First-principles data

The reaction MoOF3* + H2 → MoHOF2* + HF on amorphous HfO2 with 6.7 OH per nm², carrying the product of O-H* + MoOF4 → O-MoOF3* + HF (simulation cell cross-section 1.19 nm²) was studied in HSE06-D3(BJ)//r2SCAN+rVV10 (remark: not checked against measurements; one patch of a glass that a learned potential made; the precursor's own reaction is doubtful), where its ΔE, separated reactants → adsorbed products equals 0.70 eV, its reaction energy to the fully separated products, referenced to the separated reactants equals 1.03 eV and its energy cost of desorbing the volatile by-product equals 0.33 eV.